Formula  Space group  Functional  Result
Cu₂CoF₆  C2/m  r2SCAN+U shifted to the HSE06 gap  refractive index at 589 nm (at 27° from a) 1.50; refractive index at 589 nm (at 59° from c) 1.61; refractive index at 589 nm (along b) 1.72
Bi₃TiSbO₉  P2₁  r2SCAN+SOC  valence spin splitting 8 meV; conduction spin splitting 30 meV; conduction spin splitting coefficient α 0.35 eV Å
TiNiRhSn  F-43m  r²SCAN  calculated band gap with spin-orbit coupling 0.00 eV
Ag₇S₂ClF₂  Imm2  r²SCAN  nearest neighbours (Ag–S) 2.43 Å; nearest neighbours (Ag–F) 2.46 Å; nearest neighbours (Ag–Cl) 3.09 Å
Ba₂BeNpS₅  Cmc2₁  r2SCAN+rVV10  formation energy -1.98 eV/atom
CaPd₃Sb₂  C2/m  r²SCAN  volume 20.2 Å³/atom
NaInTiCl6  P312  r2SCAN+U+rVV10  volume 27.1 Å³/atom
Na₃CmV₂O₈  P2₁/c  r²SCAN  calculated band gap 3.13 eV
antimony oxychloride (SbOCl)  P2₁/c  r2SCAN+SOC  valence spin splitting 0.00 meV; valence spin splitting coefficient α 0.00 eV Å; conduction spin splitting 0.00 meV; conduction spin splitting coefficient α 0.00 eV Å
KFe3(SeO4)2(OH)6  R-3m  r2SCAN+U shifted to the HSE06 gap  refractive index at 589 nm (across c) 1.88; refractive index at 589 nm (along c) 1.82
CaMgBiI  R-3m  r2SCAN+rVV10  calculated least direct gap with spin-orbit coupling 1.52 eV
MnNi₂  I4₁/amd  r²SCAN  width of hyperbolic range 0.00 eV; mean interband ε2 from 800 to 2500 nm 27